Cs4V2S5 in #8 by r2SCAN → magnetic moment per atom 0.36 Bohr magnetons per atom